DFT results

RPBE on r2SCAN+rVV10 geometries run on a shorted capacitor of polar (Pca21) Hf0.5Zr0.5O2 (001) between N-ended TiN(111) electrodes, 8 cation planes thick, ordered alloy, rock-salt TiN strained to fit the film, abrupt single-domain model, polarization counted from cubic fluorite, with 1/2 O added and 1/2 H added for each outermost cation at its top interface, polarized away from the top interface (remark: not checked against measurements; an electrode reconstructed) finished: out-of-plane electric field E_z inside the film (negative if antiparallel to P) = 6.0 MV/cm